First-principles data

Q: What does DFT (LDA) give for MnAgZnIn [P4mm] (-2.25% uniaxial strain along [110])?
A: The total magnetic moment per atom is 0.84 μ_B/atom.